DFT results

We ran DFT-LDA on Sb on the As site (Sb_As) in RuAsP (P2/m) (1 of 8 replaced) (remark: doubtful: it includes the strain energy of another functional's geometry) and found that its substitutional energy is 0.90 eV.
When Zr substituting for Hf (3-fold site) in Hf5Co2Sb (Fmmm) (1 in 20) is calculated with r2SCAN meta-GGA, the substitutional energy is -0.09 eV.
When Pt8ZrSn7 (C2/m) (near configuration) is calculated with HSE06 hybrid DFT (remark: doubtful: it includes the strain energy of another functional's geometry), the defect–defect interaction energy (negative if attractive) is -0.006 eV.
When Nb on the Sc site (Nb_Sc) in Sc2CoAl8 (P4/mmm) (1 of 8 replaced) is calculated with PET-OMat-S (machine-learned potential), the substitutional energy is 0.65 eV.
We ran DFT (PBEsol) on a neutral vacancy on the Yb sublattice (V_Yb) (site 3 of 3) in Yb5Ag3 (Fmmm) (32-site supercell) (remark: doubtful: the average over energy may be far from the value at the Fermi level itself, and can even change the other way) and found that its average DOS within approximately ±0.4 eV of the Fermi level is 6.685 states/eV per atom.
When the (11-20) face of SrPdP (P-6m2) (slab thickness = 8.2 Å) is calculated with SevenNet-0 (machine-learned potential), the surface energy is 0.74 J/m².
We ran HSE06 hybrid DFT on Se on the Br site (Se_Br) (next to 2 Ca) in Rb2CaBr4 (C2/m) (1 of 20 replaced) and found that its substitutional energy is 2.51 eV.
When a neutral vacancy on the O sublattice (V_O) (2-fold site) in a sheet of WMo2O8 (33-site supercell) is calculated with r2SCAN meta-GGA, the average DOS within approximately ±0.4 eV of the Fermi level is 0.258 states/eV per atom.
When Zn on the Ga site (Zn_Ga) (site 1 of 3) in Sr2Pd3AuGa4 (P-4m2) (1 of 16 replaced) is calculated with HSE06 hybrid DFT (remark: doubtful: it includes the strain energy of another functional's geometry), the substitutional energy is 0.30 eV.
We ran rSCAN on the (1 1 0) face of FeGaAl (I4mm) (slab thickness = 10.7 Å) and found that its maximum local spin moment is 2.340 Bohr magnetons.
We ran HSE06 hybrid DFT on Zn2TaN3 (Cmc21) and found that its cell volume per atom is 12.7 Å³/atom.
We ran r2SCAN+rVV10 on ZnFePO5 (P-1) and found that its maximum local spin moment is 3.944 Bohr magnetons.
We ran PBEsol+DMFT on Nb3Se2 (Fmmm) and found that its largest lasting magnetic moment of any d shell in the paramagnetic regime is 0.082 Bohr magnetons, its maximum equal-time d-shell moment is 1.718 Bohr magnetons and its quasiparticle mass enhancement is 1.098.
We ran HSE06 hybrid DFT on a neutral O interstitial (O_i) in La6SnO12 (R-3) (38-site supercell) and found that its average DOS within approximately ±0.4 eV of the Fermi level is 0.604 states/eV per atom.
When a sheet of Bi2O2BrI (P4mm) (1 layer) is calculated with PBEsol+D3(BJ) (remark: doubtful), the E_vac − E_CBM is 5.03 eV.
We ran DFT (PBEsol) on a (010)-cut slab of Cs2Se (approximately 10 Å thick, with Tl on the outermost Cs sites) and found that its E_vac − E_CBM is 2.41 eV.
We ran r2SCAN meta-GGA on a (010) film of OsTe2 (about 13 Å thick, with S for the outermost Te) and found that its valence band maximum below the vacuum level is 5.04 eV.
When a neutral vacancy on the Ir sublattice (V_Ir) in ZrIrCo4 (F-43m) (supercell size: 24 atoms, reference: pure elements) is calculated with TM, the E_form is 3.13 eV.
When the (110) surface of VIr3In2 (P4/mmm) (4.1 Å film) is calculated with DFT-LDA, the electron work function is 4.62 eV.
When the (110) surface of BaCa4Zn (P4/mmm) (10.8 Å film) is calculated with HSE06 hybrid DFT (remark: doubtful: it includes the strain energy of another functional's geometry), the surface energy is 0.40 J/m².
We ran r2SCAN+rVV10 on WCoNi (C2) and found that its average DOS within approximately ±0.4 eV of the Fermi level is 0.876 states/eV per atom.
When a neutral H interstitial in Li2PdBr6 (P-31m) (27-atom cell) is calculated with vdW-DF3-opt1 (remark: doubtful), the calculated largest energy gap near the Fermi level is 0.499 eV.
We ran MACE-MPA-0 (machine-learned potential) on the (0 0 1) face of Mg8AuAl2 (Immm) (slab thickness = 7.1 Å) and found that its surface energy is 0.67 J/m².
We ran PET-OMat-S (machine-learned potential) on Ni3AuZn2 (P4/mmm) and found that its cell volume per atom is 12.8 Å³/atom.
When Pt on the Si site (Pt_Si) in cubic perovskite SrSiO3 (1 of 8 replaced) is calculated with SG4, the substitutional energy is 7.61 eV.
When the (1 0 0) face of InAl4PSb4 (I-4) (slab thickness = 9.6 Å) is calculated with r2SCAN meta-GGA, the mean NN distance is 2.592 Å, the vertical distance between the film's topmost and bottommost nuclei is 8.825 Å and the minimum nearest-neighbour distance is 2.397 Å.
We ran HSE06 hybrid DFT on Ge substituting for Si in CaAl2SiO6 (Cc) (1 in 4) (remark: doubtful: the cell isn't fully relaxed) and found that its calculated largest energy gap near the Fermi level is 6.203 eV and its calculated occupied-unoccupied gap is 6.203 eV.
When a neutral Te vacancy (site 2 of 2) in a sheet of Pt3Se4Te2 (27-atom cell, from the pure elements) is calculated with DFT (PBEsol), the E_form is 1.95 eV.
When neutral O at an interstitial site (O_i) in Ca2ScPt4Si3 (C222) (supercell size: 30 atoms, reference: pure elements) is calculated with MACE-MPA-0 (machine-learned potential), the E_form is -3.18 eV.
When Al on the B site (Al_B) (3-fold site) in Ti3B4 (C2/m) (1 of 20 replaced) is calculated with DFT (PBEsol), the average DOS within approximately ±0.4 eV of the Fermi level is 0.402 states/eV per atom.
When YZr5N6 (C2/m) is calculated with DFT (PBEsol), the Debye temperature derived from elastic moduli is 678.3 K.
We ran r2SCAN+SOC on a neutral Th interstitial (Th_i) in filled skutterudite ThPt4Ge12 (supercell size: 34 atoms, reference: pure elements) (remark: doubtful: it includes the strain energy of another functional's geometry) and found that its E_form is 0.10 eV.